crystal & space group & system & theory & theoretical electronic band gap [eV] & experimental value \\
\hline
LaYOsMg & F-43m & constrained to the LuYOsMg lattice & r²SCAN & 0.00 & - \\
SnSe & F-43m & - & rev-vdW-DF2 & 0.00 & SnSe (phase not stated): band gap = 0.9 eV (indirect, bulk) \\